hexagonal boron nitride, Mg on the B site (MgB), at the measured lattice, charge +1, spin 1, about C3v symmetry, nucleus: Mg with 4 N at 1.99 to 2.11 Å, part of the defect, 1.99 Å from the atom with the most spin
functional: r2SCAN on HSE06 geometries
remark: the isotropic part lacks core polarization
isotropic HFCC of magnesium-25: 6.32 MHz
²⁵Mg axial hyperfine parameter b (A∥ = a + 2b): 0.13 MHz

rock-salt magnesium oxide, Mn on the Mg site (MnMg), charge 0, spin 5/2, about Oh symmetry, nucleus: Mg with 6 O at 2.06 to 2.11 Å, 4.22 Å from the atom with the most spin, mean of 6 alike
functional: PBEsol on HSE06 geometries
remark: the isotropic part lacks core polarization
isotropic HFCC of magnesium-25: -0.61 MHz
²⁵Mg axial hyperfine parameter b (A∥ = a + 2b): -0.09 MHz

4H-silicon carbide in No. 186, complex of Al on the Si site and Mg on the Si site (AlSi–MgSi), 4H polytype, charge 0, spin 3/2, on the hexagonal site of Si and the quasi-cubic site of Si, about Cs symmetry, nucleus: Mg with 4 C at 2.10 to 2.13 Å, part of the defect, 2.1 Å from the atom with the most spin
functional: r2SCAN on HSE06 geometries
remark: the isotropic part lacks core polarization
isotropic HFCC of magnesium-25: 5.17 MHz
²⁵Mg axial hyperfine parameter b (A∥ = a + 2b): -0.43 MHz